Calculated properties

| Compound | Space group | Case | Theory | Remark | Result | lab value |
|---|---|---|---|---|---|---|
| Ti2V2Mn (110) surface | #139 | 6.4 Å slab | r2SCAN+rVV10 | doubtful: it includes the strain energy of another functional's geometry | surface energy per unit area 2.34 J m-2 | - |
| PtPbAsO6 | #149 | neutral H in an interstitial position, 27-site supercell | r2SCAN meta-GGA | - | density of electronic states g(E) within roughly 0.4 eV on either side of the Fermi level 0.258 states/eV per atom | - |
| ScCr6Ge6 (10-11) surface | #191 | 7.6 Å slab | DFT (PBEsol) | doubtful: the cells may be in different spin or electronic states, so their differences needn't come from the stated change | density of electronic states g(E) within roughly 0.2 eV on either side of the Fermi level 0.774 states/eV per atom | - |
| SrAc2S2H4 | I4/mmm | (100) surface, 6.2 Å film | HSE06 hybrid DFT | - | theoretical direct gap Eg,dir 1.531 eV | - |
| SrMg2SnSi | #107 | - | r2SCAN+D3(BJ)-ATM+SOC | - | density of electronic states g(E) within roughly 0.2 eV on either side of the Fermi level 0.278 states/eV per atom | - |
| ZrTaC2 (100) surface | #129 | 4.8 Å slab | vdW-DF-cx | doubtful: it includes the strain energy of another functional's geometry | surface energy per unit area 3.85 J m-2 | - |
| In4PAsSb2 | #156 | Te replacing As, site fraction 1/4 | r2SCAN meta-GGA | - | cell length a 4.481 Å; length of lattice vector c 14.61 Å; doped-site bond distance d_avg, averaged over the 4 nearest neighbours 2.938 Å; atomic volume change ΔΩ/Ω0 2.172 % | - |
| Cs4TlBi3 | #25 | - | BLYP | - | density of electronic states g(E) within roughly 0.4 eV on either side of the Fermi level 0.469 states/eV per atom | - |
| Rb2NaMnH6 | P-3m1 | (11-20) surface, 8.9 Å film | HSE06 hybrid DFT | - | E_vac − E_VBM 3.23 eV | - |
| W2Mo2GeSi7 | #8 | neutral Mo-site vacancy, 36-site supercell | r2SCAN meta-GGA | - | mean radial displacement of the defect's first coordination shell (positive outward) -0.044 Å; maximum atomic displacement in the host lattice 0.139 Å | - |
| Cd2Hg4S3Se3 | Cm | As substituting for Se (site 1 of 3), 8.33% As | r2SCAN meta-GGA | - | cell length a 18.62 Å; unit-cell edge length b 4.259 Å; length of lattice vector c 8.534 Å; doped-site bond distance d_avg, averaged over the 4 nearest neighbours 2.543 Å; atomic volume change ΔΩ/Ω0 -0.236 % | - |
| CoPd2Al3 | #123 | - | PBEsol+DMFT | - | maximum PM-phase persistent d-shell moment 0.327 μB; largest instantaneous d-shell magnetic moment 1.352 μB; quasiparticle mass renormalisation 1.470 | - |
| YRuRh2C | #65 | Co replacing Rh, site fraction 1/12 | DFT (PBEsol) | - | energy of substitution 0.57 eV | - |
| ZnO (11-20) surface | #160 | 9.7 Å slab | HISS | - | theoretical direct gap Eg,dir 3.697 eV | bulk ZnO (wurtzite, P63mc): band gap 3.37 eV |
| BeZnSe2 | - | (010) film, about 8 Å thick ({110} on the underlying cubic axes) | vdW-DF2 | - | E_vac − E_VBM 5.74 eV | - |
| V3Pd4 | Cmmm | - | r2SCAN meta-GGA | - | density of electronic states g(E) within roughly 0.4 eV on either side of the Fermi level 0.871 states/eV per atom | - |